compound & system & method & remark & result \\
\hline
conversion of adsorbed 1,3-cyclohexadiene into cyclo[CH$_{2}$CHCHCHCHCH]* and H* on Mo(110) precovered with 3.6 N(CH$_{3}$)$_{2}$/nm² & 1.12 nm² cell, chd: 1,3-cyclohexadiene & harmonic transition-state theory on optB88-vdW//rev-vdW-DF2 & the same calculation in rev-vdW-DF2 missed its lab check on clean surfaces' barriers; the layer rearranges into a higher form than its reference, and a lower one may exist; may be too fast, as any rise to the separated fragments isn't counted & log₁₀ of the forward rate constant k$_{f}$ (s⁻¹) at 200 °C 10.9; log₁₀ of the forward rate constant k$_{f}$ (s⁻¹) at 300 °C 11.3; log₁₀ of the forward rate constant k$_{f}$ (s⁻¹) at 400 °C 11.7 \\
surface reaction Rh(CH$_{2}$CHCH$_{2}$)(CH$_{2}$CHCH)_ads → Rh(CH$_{2}$CHCH$_{2}$)_ads + CH$_{2}$CHCH_ads over Rh(100) & - & harmonic transition-state theory on RPBE//rev-vdW-DF2 & - & log₁₀ of the forward rate constant k$_{f}$ (s⁻¹) at 200 °C 11.6; log₁₀ of the forward rate constant k$_{f}$ (s⁻¹) at 300 °C 11.8; log₁₀ of the forward rate constant k$_{f}$ (s⁻¹) at 400 °C 12.0; base-10 logarithm of the per-site reverse rate constant in s⁻¹ at 300 °C and unit coverages 11.7 \\
reaction Hf(NH2)Cp2Cl2* → HfCp2(NH)Cl2* + H* on Hf/N-terminated HfN(100) & - & harmonic transition-state theory on r2SCAN+rVV10//rev-vdW-DF2 & the same calculation in rev-vdW-DF2 missed its lab check on barriers; an adsorbate's ring lies on the surface, and has nearly left its metal & log₁₀ of the forward rate constant k$_{f}$ (s⁻¹) at 200 °C 4.2; log₁₀ of the forward rate constant k$_{f}$ (s⁻¹) at 300 °C 5.7; log₁₀ of the forward rate constant k$_{f}$ (s⁻¹) at 400 °C 6.7 \\
the reaction CF4* → CF3* + F* on Ir(100) & - & harmonic transition-state theory on r2SCAN+rVV10//rev-vdW-DF2 & the same calculation in rev-vdW-DF2 missed its lab check on barriers & log₁₀ of the forward rate constant k$_{f}$ (s⁻¹) at 200 °C -7.1; log₁₀ of the forward rate constant k$_{f}$ (s⁻¹) at 300 °C -3.5; log₁₀ of the forward rate constant k$_{f}$ (s⁻¹) at 400 °C -0.9; base-10 logarithm of the per-site reverse rate constant in s⁻¹ at 300 °C and unit coverages -8.5; log10 of the reaction probability per gas-surface collision at 300 °C -16.2 \\
Ru(PF$_{3}$)$_{5}$* → Ru(PF$_{3}$)$_{4}$* + PF$_{3}$* on Ru(0001) precovered with 7.5 H atoms/nm² & surface cell area 1.59 nm² & harmonic transition-state theory on RPBE//rev-vdW-DF2 & the barrier may be too high, as the path starts above the reactants' lowest state; no saddle was found on the path; may be too fast, as any rise to the separated fragments isn't counted; the reactant is unbound in this method, so this means little & log₁₀ of the forward rate constant k$_{f}$ (s⁻¹) at 200 °C -15.6; log₁₀ of the forward rate constant k$_{f}$ (s⁻¹) at 300 °C -10.8; log₁₀ of the forward rate constant k$_{f}$ (s⁻¹) at 400 °C -7.5 \\